Calculated properties

We ran r²SCAN on a substitutional silver impurity at the nickel site (next to 4 Fe, 4 Ni and 4 Zn) in Zn$_{3}$Ni$_{4}$Fe in P4/mmm (6.25% Ag) and found that its a-axis lattice constant is 2.651 angstrom, its c-axis lattice parameter is 13.37 angstrom, its average distance from the impurity site to the 12 nearest atoms is 2.626 angstrom and its ΔV$_{atom}$/V$_{atom}$ is 1.641 %.
When Se substituting for P in MgGeP2 in P-4m2 (1 in 16) is calculated with r²SCAN, the a-axis lattice constant is 3.893 angstrom, the c-axis lattice parameter is 5.880 angstrom, the average distance from the impurity site to the 4 nearest atoms is 2.575 angstrom and the ΔV$_{atom}$/V$_{atom}$ is 1.746 %.
We ran r2SCAN+D3(BJ) on a substitutional niobium impurity at the titanium site in 1T-TiSe$_{2}$ (1 in 9) and found that its a-axis lattice constant is 3.526 angstrom, its c-axis lattice parameter is 6.076 angstrom, its average distance from the impurity site to the 6 nearest atoms is 2.582 angstrom and its ΔV$_{atom}$/V$_{atom}$ is 0.046 %.
When Zr$_{2}$HfS$_{6}$ in P$\bar{3}$m1 is calculated with r²SCAN, the a-axis lattice constant is 4.703 angstrom and the c-axis lattice parameter is 9.142 angstrom.
We ran r²SCAN on AuPdCa in C2/m and found that its a-axis lattice constant is 9.553 angstrom, its unit-cell parameter b is 5.529 angstrom and its c-axis lattice parameter is 5.547 angstrom.
When Fe substituting for Ni in NiAg2CuO4 in P2/m (1 in 4) is calculated with PBEsol (remark: doubtful), the a-axis lattice constant is 5.224 angstrom, the unit-cell parameter b is 2.878 angstrom, the c-axis lattice parameter is 6.286 angstrom, the average distance from the impurity site to the 6 nearest atoms is 1.875 angstrom and the ΔV$_{atom}$/V$_{atom}$ is 0.028 %.
When Bi$_{2}$SrS$_{4}$ in Cmcm is calculated with r²SCAN, the a-axis lattice constant is 4.037 angstrom, the unit-cell parameter b is 13.34 angstrom and the c-axis lattice parameter is 13.70 angstrom.
We ran PBEsol on Al$_{5}$Ni$_{2}$Co$_{2}$Ru in Cm and found that its a-axis lattice constant is 7.041 angstrom, its unit-cell parameter b is 4.066 angstrom and its c-axis lattice parameter is 8.632 angstrom.